Relaxed structures from a DFT study of a neutral N atom on Si's site in clean Si(001)-2×1, strained by −1.5% in its plane

They can include metastable forms and reference structures, such as a clean host or a free molecule. Learned potentials proposed many of the starting structures, and made any amorphous part.

A slab (H32NSi223, net moment 1 μB), relaxed in r2SCAN+rVV10 with the first 64 atoms held:
256
Lattice="15.1441 0 0 0 15.1441 0 0 0 32.5" pbc="T T F"
H 1.122 1.893 6
H 2.664 1.893 6
H 4.908 1.893 6
H 6.45 1.893 6
H 8.694 1.893 6
H 10.236 1.893 6
H 12.48 1.893 6
H 14.022 1.893 6
H 1.122 5.679 6
H 2.664 5.679 6
H 4.908 5.679 6
H 6.45 5.679 6
H 8.694 5.679 6
H 10.236 5.679 6
H 12.48 5.679 6
H 14.022 5.679 6
H 1.122 9.465 6
H 2.664 9.465 6
H 4.908 9.465 6
H 6.45 9.465 6
H 8.694 9.465 6
H 10.236 9.465 6
H 12.48 9.465 6
H 14.022 9.465 6
H 1.122 13.251 6
H 2.664 13.251 6
H 4.908 13.251 6
H 6.45 13.251 6
H 8.694 13.251 6
H 10.236 13.251 6
H 12.48 13.251 6
H 14.022 13.251 6
Si 0 1.893 6.98
Si 3.786 1.893 6.98
Si 7.572 1.893 6.98
Si 11.358 1.893 6.98
Si 0 5.679 6.98
Si 3.786 5.679 6.98
Si 7.572 5.679 6.98
Si 11.358 5.679 6.98
Si 0 9.465 6.98
Si 3.786 9.465 6.98
Si 7.572 9.465 6.98
Si 11.358 9.465 6.98
Si 0 13.251 6.98
Si 3.786 13.251 6.98
Si 7.572 13.251 6.98
Si 11.358 13.251 6.98
Si 0 0 8.354
Si 3.786 0 8.354
Si 7.572 0 8.354
Si 11.358 0 8.354
Si 0 3.786 8.354
Si 3.786 3.786 8.354
Si 7.572 3.786 8.354
Si 11.358 3.786 8.354
Si 0 7.572 8.354
Si 3.786 7.572 8.354
Si 7.572 7.572 8.354
Si 11.358 7.572 8.354
Si 0 11.358 8.354
Si 3.786 11.358 8.354
Si 7.572 11.358 8.354
Si 11.358 11.358 8.354
Si 5.68 -0.001 9.73
Si 9.465 0 9.721
Si 1.893 3.785 9.722
Si 5.68 3.785 9.73
Si 9.465 3.785 9.721
Si 13.251 3.785 9.73
Si 1.893 7.573 9.722
Si 5.68 7.573 9.73
Si 9.465 7.573 9.721
Si 13.251 7.573 9.73
Si 1.893 11.36 9.723
Si 5.68 11.36 9.73
Si 9.465 11.358 9.721
Si 13.25 11.362 9.731
Si 1.894 15.142 9.723
Si 13.25 15.14 9.731
Si 1.894 1.891 11.092
Si 5.682 1.891 11.106
Si 9.466 1.892 11.091
Si 13.25 1.889 11.104
Si 1.893 5.679 11.091
Si 5.68 5.679 11.105
Si 9.465 5.679 11.089
Si 13.249 5.679 11.105
Si 1.894 9.467 11.092
Si 5.682 9.467 11.106
Si 9.466 9.466 11.091
Si 13.25 9.469 11.104
Si 1.894 13.251 11.097
Si 5.681 13.251 11.11
Si 9.463 13.251 11.089
Si 13.244 13.251 11.117
Si 0.007 1.887 12.47
Si 3.781 1.891 12.47
Si 7.584 1.89 12.474
Si 11.35 1.889 12.471
Si 0.006 5.679 12.47
Si 3.779 5.679 12.471
Si 7.583 5.679 12.471
Si 11.347 5.679 12.472
Si 0.007 9.471 12.47
Si 3.78 9.468 12.47
Si 7.583 9.466 12.474
Si 11.35 9.47 12.472
Si 0.007 13.252 12.477
Si 3.782 13.251 12.479
Si 7.585 13.251 12.476
Si 11.335 13.251 12.484
Si 0.012 3.78 13.838
Si 3.779 3.784 13.842
Si 7.595 3.785 13.844
Si 11.348 3.782 13.842
Si 0.004 7.577 13.838
Si 3.77 7.575 13.841
Si 7.585 7.572 13.845
Si 11.338 7.576 13.841
Si 0.011 -0.001 13.853
Si 3.776 0.003 13.852
Si 7.589 -0.001 13.853
Si 11.327 0.004 13.856
Si 0.015 11.36 13.852
Si 3.783 11.356 13.853
Si 7.597 11.358 13.851
Si 11.335 11.355 13.859
Si 5.685 0 15.2
Si 1.893 3.779 15.232
Si 5.689 3.783 15.186
Si 9.474 3.78 15.248
Si 13.253 3.784 15.188
Si 1.884 7.58 15.232
Si 5.676 7.571 15.188
Si 9.463 7.576 15.248
Si 13.241 7.577 15.187
Si 1.901 11.364 15.249
Si 5.696 11.354 15.198
Si 13.248 11.366 15.194
Si 13.238 15.14 15.189
Si 1.897 0 15.252
Si 9.453 0.012 15.276
Si 9.461 11.343 15.278
Si 13.232 1.887 16.547
Si 5.678 5.676 16.545
Si 13.248 5.681 16.545
Si 13.226 9.472 16.549
Si 1.896 1.897 16.632
Si 5.696 1.897 16.56
Si 1.877 5.679 16.598
Si 9.482 5.678 16.619
Si 1.888 9.467 16.624
Si 5.693 9.458 16.559
Si 5.692 13.248 16.56
Si 1.914 13.254 16.643
Si 9.481 13.25 16.647
Si 13.26 13.256 16.564
Si 9.445 1.914 16.671
Si 9.441 9.44 16.672
Si 15.09 1.883 17.942
Si 3.801 5.672 17.924
Si 7.549 5.671 17.938
Si 15.102 5.686 17.949
Si 3.831 9.47 17.947
Si 15.086 9.489 17.94
Si 3.842 1.888 17.958
Si 7.51 1.934 18.031
Si 11.392 1.9 17.985
Si 11.405 5.683 17.968
Si 7.506 9.407 18.033
Si 11.386 9.461 17.989
Si 3.85 13.246 17.986
Si 7.546 13.242 17.971
Si 11.416 13.257 17.989
Si 15.123 13.265 17.971
Si 3.904 0.009 19.347
Si 15.133 0.014 19.348
Si 3.826 3.791 19.31
Si 15.028 3.774 19.296
Si 3.855 7.564 19.288
Si 15.068 7.599 19.298
Si 3.848 11.339 19.349
Si 7.512 11.343 19.343
Si 15.075 11.369 19.334
Si 7.558 15.14 19.341
Si 11.463 0.009 19.366
Si 11.387 3.8 19.354
Si 7.45 3.867 19.409
Si 7.483 7.47 19.412
Si 11.423 7.562 19.362
Si 11.415 11.359 19.361
Si 1.843 3.751 20.508
Si 1.893 7.624 20.503
Si 1.955 0.021 20.597
Si 9.434 3.814 20.619
Si 9.473 7.53 20.63
Si 1.88 11.362 20.587
Si 9.455 11.353 20.61
Si 9.506 15.134 20.611
Si 13.315 0.024 20.849
Si 5.75 0.056 20.831
Si 13.229 3.804 20.827
Si 13.281 7.586 20.83
Si 5.689 11.272 20.827
Si 13.256 11.372 20.841
Si 5.565 4.08 20.889
Si 5.591 7.258 20.867
Si 1.871 5.689 21.746
N 5.268 5.679 21.723
Si 9.493 1.901 21.927
Si 9.498 9.446 21.935
Si 1.932 9.465 21.937
Si 1.919 13.26 21.927
Si 1.954 1.921 21.957
Si 9.506 5.665 22.036
Si 9.484 13.243 21.977
Si 5.739 2.033 22.221
Si 13.303 5.696 22.244
Si 5.738 9.284 22.206
Si 5.709 13.228 22.224
Si 13.312 1.931 22.259
Si 13.316 9.477 22.255
Si 13.28 13.271 22.258
Si 3.893 5.716 22.917
Si 0.213 5.624 23.403
Si 3.797 1.704 23.498
Si 11.276 1.851 23.457
Si 7.735 1.981 23.499
Si 0.182 2.087 23.533
Si 3.766 9.294 23.464
Si 7.731 9.444 23.489
Si 11.297 9.41 23.473
Si 0.173 9.597 23.547
Si 7.677 13.072 23.527
Si 0.149 13.185 23.495
Si 3.709 13.297 23.469
Si 11.287 13.411 23.534
Si 11.338 5.847 23.565
Si 7.879 5.435 23.772
Si 3.03 3.797 23.975
Si 1.182 7.583 24.137
Si 1.044 0.056 24.235
Si 2.855 11.278 24.247
Si 10.376 11.401 24.237
Si 8.575 15.087 24.223
Si 10.417 3.849 24.312
Si 8.704 7.503 24.359
Si 3.47 7.329 24.706
Si 0.866 3.915 24.919
Si 10.782 0.075 24.977
Si 10.925 7.665 25.037
Si 8.164 11.267 24.983
Si 0.645 11.398 25
Si 3.261 15.087 24.98
Si 8.254 3.61 25.192

A slab (H32NSi223, net moment 1 μB), relaxed in r2SCAN+rVV10 with the first 64 atoms held:
256
Lattice="15.1441 0 0 0 15.1441 0 0 0 32.5" pbc="T T F"
H 1.122 1.893 6
H 2.664 1.893 6
H 4.908 1.893 6
H 6.45 1.893 6
H 8.694 1.893 6
H 10.236 1.893 6
H 12.48 1.893 6
H 14.022 1.893 6
H 1.122 5.679 6
H 2.664 5.679 6
H 4.908 5.679 6
H 6.45 5.679 6
H 8.694 5.679 6
H 10.236 5.679 6
H 12.48 5.679 6
H 14.022 5.679 6
H 1.122 9.465 6
H 2.664 9.465 6
H 4.908 9.465 6
H 6.45 9.465 6
H 8.694 9.465 6
H 10.236 9.465 6
H 12.48 9.465 6
H 14.022 9.465 6
H 1.122 13.251 6
H 2.664 13.251 6
H 4.908 13.251 6
H 6.45 13.251 6
H 8.694 13.251 6
H 10.236 13.251 6
H 12.48 13.251 6
H 14.022 13.251 6
Si 0 1.893 6.98
Si 3.786 1.893 6.98
Si 7.572 1.893 6.98
Si 11.358 1.893 6.98
Si 0 5.679 6.98
Si 3.786 5.679 6.98
Si 7.572 5.679 6.98
Si 11.358 5.679 6.98
Si 0 9.465 6.98
Si 3.786 9.465 6.98
Si 7.572 9.465 6.98
Si 11.358 9.465 6.98
Si 0 13.251 6.98
Si 3.786 13.251 6.98
Si 7.572 13.251 6.98
Si 11.358 13.251 6.98
Si 0 0 8.354
Si 3.786 0 8.354
Si 7.572 0 8.354
Si 11.358 0 8.354
Si 0 3.786 8.354
Si 3.786 3.786 8.354
Si 7.572 3.786 8.354
Si 11.358 3.786 8.354
Si 0 7.572 8.354
Si 3.786 7.572 8.354
Si 7.572 7.572 8.354
Si 11.358 7.572 8.354
Si 0 11.358 8.354
Si 3.786 11.358 8.354
Si 7.572 11.358 8.354
Si 11.358 11.358 8.354
Si 5.68 -0.001 9.728
Si 13.25 -0.001 9.728
Si 1.893 3.784 9.725
Si 5.68 3.785 9.729
Si 9.465 3.785 9.722
Si 13.251 3.785 9.729
Si 1.893 7.574 9.725
Si 5.679 7.573 9.729
Si 9.465 7.573 9.722
Si 13.251 7.573 9.729
Si 1.893 11.363 9.726
Si 5.68 11.359 9.728
Si 9.465 11.36 9.722
Si 13.251 11.359 9.728
Si 1.893 15.139 9.726
Si 9.465 15.142 9.722
Si 1.893 1.887 11.094
Si 5.68 1.891 11.104
Si 9.465 1.891 11.091
Si 13.249 1.892 11.104
Si 1.893 5.679 11.094
Si 5.68 5.679 11.103
Si 9.465 5.679 11.09
Si 13.25 5.679 11.103
Si 1.893 9.471 11.094
Si 5.681 9.467 11.104
Si 9.465 9.467 11.091
Si 13.25 9.467 11.104
Si 1.893 13.251 11.11
Si 5.682 13.251 11.104
Si 9.465 13.251 11.096
Si 13.249 13.251 11.104
Si 0.004 1.887 12.471
Si 3.781 1.886 12.472
Si 7.581 1.889 12.471
Si 11.349 1.89 12.472
Si 0.004 5.679 12.472
Si 3.782 5.679 12.472
Si 7.58 5.678 12.47
Si 11.35 5.68 12.47
Si 0.005 9.472 12.472
Si 3.782 9.471 12.471
Si 7.582 9.468 12.472
Si 11.349 9.469 12.471
Si 3.791 13.25 12.483
Si 7.579 13.25 12.476
Si 11.351 13.252 12.476
Si 15.139 13.252 12.483
Si 0.005 3.781 13.84
Si 3.772 3.781 13.839
Si 7.581 3.783 13.841
Si 11.339 3.785 13.841
Si 0.014 7.577 13.839
Si 3.781 7.578 13.84
Si 7.591 7.573 13.841
Si 11.349 7.575 13.841
Si 3.791 -0.001 13.858
Si 7.59 -0.001 13.85
Si 11.347 0.001 13.851
Si 15.142 0.003 13.858
Si 3.788 11.355 13.858
Si 7.583 11.357 13.851
Si 11.341 11.359 13.85
Si 15.139 11.359 13.858
Si 5.7 0.001 15.218
Si 13.236 0.012 15.222
Si 1.888 3.781 15.23
Si 5.676 3.776 15.189
Si 9.459 3.784 15.24
Si 13.242 3.781 15.19
Si 1.898 7.577 15.23
Si 5.688 7.578 15.19
Si 9.471 7.574 15.241
Si 13.255 7.582 15.189
Si 5.694 11.346 15.222
Si 1.891 11.366 15.232
Si 13.23 11.357 15.218
Si 1.895 15.136 15.232
Si 9.461 11.362 15.251
Si 9.469 15.14 15.251
Si 5.671 5.677 16.535
Si 13.259 5.681 16.535
Si 1.889 1.882 16.606
Si 5.698 1.902 16.582
Si 9.462 1.893 16.629
Si 13.22 1.914 16.591
Si 1.893 5.679 16.603
Si 9.465 5.679 16.619
Si 5.71 9.444 16.591
Si 1.897 9.476 16.606
Si 9.468 9.465 16.629
Si 13.232 9.456 16.582
Si 5.7 13.246 16.581
Si 1.893 13.251 16.624
Si 9.465 13.251 16.642
Si 13.23 13.256 16.581
Si 3.811 1.876 17.947
Si 3.816 5.675 17.94
Si 7.524 5.676 17.94
Si 11.407 5.682 17.94
Si 15.114 5.684 17.94
Si 15.119 9.482 17.947
Si 7.565 1.902 18.001
Si 11.35 1.921 18.014
Si 15.111 1.887 17.95
Si 7.581 9.436 18.014
Si 3.819 9.471 17.95
Si 11.366 9.456 18.001
Si 3.824 13.249 17.962
Si 7.555 13.241 18.005
Si 11.375 13.261 18.005
Si 15.106 13.253 17.962
Si 15.058 0 19.331
Si 3.842 3.772 19.298
Si 15.125 3.786 19.303
Si 3.805 7.572 19.303
Si 15.089 7.586 19.298
Si 3.872 11.358 19.331
Si 15.112 11.364 19.337
Si 3.818 15.138 19.337
Si 7.507 0.004 19.371
Si 11.357 0.022 19.38
Si 7.562 3.825 19.358
Si 11.389 3.845 19.381
Si 7.542 7.512 19.381
Si 11.369 7.533 19.358
Si 7.574 11.336 19.38
Si 11.424 11.354 19.371
Si 1.918 3.792 20.586
Si 1.868 7.568 20.586
Si 1.925 11.363 20.589
Si 1.861 15.14 20.589
Si 9.419 0.074 20.68
Si 9.461 4.056 20.717
Si 9.469 7.302 20.717
Si 9.512 11.284 20.68
Si 13.221 0.001 20.818
Si 5.681 3.765 20.756
Si 13.296 3.77 20.766
Si 5.634 7.587 20.765
Si 13.249 7.593 20.756
Si 5.709 11.357 20.818
Si 13.285 11.366 20.827
Si 5.645 15.137 20.827
N 9.465 5.679 21.695
Si 1.896 1.894 21.928
Si 1.893 5.68 21.947
Si 1.89 9.465 21.928
Si 1.893 13.252 21.947
Si 9.47 2.064 22.014
Si 9.459 9.294 22.013
Si 9.465 13.251 21.987
Si 5.739 5.673 22.099
Si 13.192 5.685 22.099
Si 5.675 1.902 22.215
Si 13.272 1.899 22.211
Si 5.658 9.459 22.211
Si 13.255 9.455 22.215
Si 5.683 13.242 22.241
Si 13.247 13.26 22.242
Si 10.965 5.633 23
Si 7.966 5.724 23
Si 0.112 1.779 23.483
Si 7.628 1.77 23.546
Si 3.682 2.009 23.479
Si 11.303 2.048 23.488
Si 3.757 5.573 23.473
Si 0.03 5.785 23.472
Si 0.104 9.349 23.48
Si 7.627 9.309 23.488
Si 3.674 9.578 23.482
Si 11.302 9.587 23.545
Si 3.686 13.133 23.499
Si 11.259 13.181 23.514
Si 7.671 13.321 23.514
Si 0.1 13.369 23.498
Si 8.611 3.766 24.063
Si 10.319 7.591 24.063
Si 2.804 0 24.233
Si 10.405 0.06 24.244
Si 0.972 3.801 24.207
Si 2.815 7.556 24.208
Si 8.523 11.298 24.244
Si 0.985 11.358 24.231
Si 10.817 4.026 24.725
Si 8.113 7.331 24.725
Si 0.591 0.007 24.991
Si 3.193 3.802 24.959
Si 0.593 7.556 24.959
Si 3.197 11.35 24.991
Si 10.74 11.372 24.97
Si 8.188 15.13 24.971

A slab (H32NSi223, net moment 1 μB), relaxed in r2SCAN+rVV10 with the first 64 atoms held:
256
Lattice="15.1441 0 0 0 15.1441 0 0 0 32.5" pbc="T T F"
H 1.122 1.893 6
H 2.664 1.893 6
H 4.908 1.893 6
H 6.45 1.893 6
H 8.694 1.893 6
H 10.236 1.893 6
H 12.48 1.893 6
H 14.022 1.893 6
H 1.122 5.679 6
H 2.664 5.679 6
H 4.908 5.679 6
H 6.45 5.679 6
H 8.694 5.679 6
H 10.236 5.679 6
H 12.48 5.679 6
H 14.022 5.679 6
H 1.122 9.465 6
H 2.664 9.465 6
H 4.908 9.465 6
H 6.45 9.465 6
H 8.694 9.465 6
H 10.236 9.465 6
H 12.48 9.465 6
H 14.022 9.465 6
H 1.122 13.251 6
H 2.664 13.251 6
H 4.908 13.251 6
H 6.45 13.251 6
H 8.694 13.251 6
H 10.236 13.251 6
H 12.48 13.251 6
H 14.022 13.251 6
Si 0 1.893 6.98
Si 3.786 1.893 6.98
Si 7.572 1.893 6.98
Si 11.358 1.893 6.98
Si 0 5.679 6.98
Si 3.786 5.679 6.98
Si 7.572 5.679 6.98
Si 11.358 5.679 6.98
Si 0 9.465 6.98
Si 3.786 9.465 6.98
Si 7.572 9.465 6.98
Si 11.358 9.465 6.98
Si 0 13.251 6.98
Si 3.786 13.251 6.98
Si 7.572 13.251 6.98
Si 11.358 13.251 6.98
Si 0 0 8.354
Si 3.786 0 8.354
Si 7.572 0 8.354
Si 11.358 0 8.354
Si 0 3.786 8.354
Si 3.786 3.786 8.354
Si 7.572 3.786 8.354
Si 11.358 3.786 8.354
Si 0 7.572 8.354
Si 3.786 7.572 8.354
Si 7.572 7.572 8.354
Si 11.358 7.572 8.354
Si 0 11.358 8.354
Si 3.786 11.358 8.354
Si 7.572 11.358 8.354
Si 11.358 11.358 8.354
Si 5.68 -0.001 9.728
Si 13.251 -0.001 9.728
Si 1.893 3.784 9.725
Si 5.679 3.785 9.729
Si 9.465 3.785 9.722
Si 13.251 3.785 9.729
Si 1.893 7.574 9.725
Si 5.68 7.573 9.729
Si 9.465 7.573 9.722
Si 13.251 7.573 9.729
Si 1.893 11.363 9.726
Si 5.68 11.359 9.728
Si 9.465 11.36 9.722
Si 13.25 11.359 9.728
Si 1.893 15.139 9.726
Si 9.465 15.142 9.722
Si 1.893 1.887 11.094
Si 5.681 1.891 11.104
Si 9.465 1.891 11.091
Si 13.25 1.891 11.104
Si 1.893 5.679 11.094
Si 5.68 5.679 11.103
Si 9.465 5.679 11.09
Si 13.25 5.679 11.103
Si 1.893 9.471 11.094
Si 5.68 9.467 11.104
Si 9.465 9.467 11.091
Si 13.249 9.467 11.104
Si 1.893 13.251 11.11
Si 5.682 13.251 11.105
Si 9.465 13.251 11.096
Si 13.248 13.251 11.105
Si 0.004 1.885 12.472
Si 3.782 1.888 12.471
Si 7.581 1.89 12.471
Si 11.349 1.89 12.471
Si 0.004 5.679 12.472
Si 3.782 5.679 12.472
Si 7.58 5.679 12.47
Si 11.35 5.679 12.47
Si 0.004 9.47 12.471
Si 3.782 9.473 12.472
Si 7.581 9.468 12.471
Si 11.349 9.468 12.472
Si 15.139 13.249 12.483
Si 3.791 13.253 12.483
Si 7.579 13.252 12.476
Si 11.351 13.251 12.476
Si 0.014 3.78 13.839
Si 3.781 3.781 13.84
Si 7.591 3.784 13.841
Si 11.349 3.784 13.841
Si 0.005 7.577 13.84
Si 3.772 7.578 13.839
Si 7.581 7.574 13.841
Si 11.339 7.574 13.841
Si 3.788 0.003 13.858
Si 7.583 0 13.852
Si 11.34 0 13.85
Si 3.792 11.36 13.858
Si 7.59 11.358 13.85
Si 11.347 11.358 13.852
Si 15.142 11.355 13.858
Si 15.138 15.142 13.858
Si 5.694 0.012 15.223
Si 13.23 0.001 15.218
Si 1.898 3.78 15.23
Si 5.688 3.78 15.189
Si 9.471 3.784 15.241
Si 13.254 3.776 15.189
Si 1.888 7.577 15.23
Si 5.676 7.583 15.189
Si 9.459 7.574 15.241
Si 13.242 7.578 15.19
Si 13.237 11.346 15.223
Si 1.895 11.366 15.232
Si 5.701 11.357 15.218
Si 1.891 15.136 15.232
Si 9.469 11.362 15.251
Si 9.461 15.14 15.251
Si 5.671 5.681 16.534
Si 13.259 5.677 16.534
Si 1.897 1.882 16.605
Si 5.71 1.914 16.592
Si 9.468 1.893 16.629
Si 13.232 1.902 16.582
Si 1.893 5.679 16.603
Si 9.465 5.679 16.619
Si 13.22 9.444 16.592
Si 1.889 9.476 16.605
Si 5.699 9.456 16.583
Si 9.462 9.465 16.629
Si 13.23 13.246 16.581
Si 1.893 13.251 16.625
Si 5.7 13.256 16.582
Si 9.465 13.251 16.643
Si 15.119 1.876 17.947
Si 3.816 5.683 17.94
Si 7.523 5.683 17.939
Si 11.407 5.675 17.939
Si 15.114 5.675 17.94
Si 3.811 9.482 17.947
Si 3.819 1.887 17.95
Si 7.581 1.922 18.015
Si 11.366 1.9 18.002
Si 11.35 9.436 18.015
Si 7.565 9.458 18.002
Si 15.111 9.471 17.951
Si 11.374 13.241 18.006
Si 15.106 13.25 17.962
Si 3.824 13.252 17.962
Si 7.556 13.262 18.006
Si 3.871 -0.001 19.331
Si 3.805 3.785 19.302
Si 15.089 3.772 19.297
Si 3.841 7.586 19.298
Si 15.124 7.572 19.302
Si 3.818 11.363 19.337
Si 15.059 11.358 19.331
Si 15.113 15.138 19.337
Si 7.574 0.023 19.382
Si 11.423 0.003 19.373
Si 7.54 3.846 19.38
Si 11.37 3.824 19.357
Si 7.56 7.533 19.357
Si 11.389 7.511 19.381
Si 11.356 11.335 19.381
Si 7.507 11.355 19.373
Si 1.868 3.791 20.585
Si 1.917 7.567 20.586
Si 1.861 11.363 20.589
Si 1.925 15.139 20.589
Si 9.512 0.075 20.683
Si 9.468 4.057 20.714
Si 9.461 7.301 20.715
Si 9.419 11.284 20.682
Si 5.709 0 20.817
Si 5.634 3.77 20.765
Si 13.25 3.764 20.756
Si 5.68 7.593 20.756
Si 13.296 7.588 20.765
Si 5.645 11.366 20.828
Si 13.221 11.357 20.818
Si 13.286 15.136 20.828
N 9.465 5.679 21.694
Si 1.891 1.894 21.926
Si 1.892 5.679 21.949
Si 1.896 9.465 21.926
Si 1.893 13.251 21.949
Si 9.457 2.069 22.013
Si 9.473 9.291 22.012
Si 9.466 13.251 21.991
Si 5.737 5.685 22.099
Si 13.192 5.673 22.099
Si 5.659 1.898 22.21
Si 13.255 1.902 22.215
Si 5.675 9.455 22.215
Si 13.272 9.459 22.21
Si 13.249 13.241 22.243
Si 5.682 13.26 22.243
Si 7.963 5.631 23
Si 10.964 5.724 22.998
Si 3.674 1.782 23.481
Si 11.303 1.771 23.547
Si 0.105 2.005 23.478
Si 7.626 2.047 23.489
Si 0.029 5.569 23.474
Si 3.756 5.788 23.474
Si 11.304 9.31 23.488
Si 3.681 9.352 23.478
Si 0.112 9.575 23.481
Si 7.628 9.585 23.545
Si 0.101 13.129 23.501
Si 7.669 13.181 23.516
Si 11.261 13.32 23.516
Si 3.686 13.372 23.501
Si 10.315 3.765 24.058
Si 8.613 7.589 24.06
Si 8.52 0.059 24.248
Si 2.815 3.804 24.208
Si 0.97 7.553 24.208
Si 2.804 11.361 24.233
Si 0.985 15.14 24.231
Si 10.411 11.297 24.25
Si 8.111 4.026 24.727
Si 10.818 7.33 24.724
Si 3.196 0.011 24.991
Si 0.593 3.797 24.959
Si 3.193 7.56 24.959
Si 0.591 11.346 24.991
Si 8.19 11.37 24.968
Si 10.74 15.131 24.968
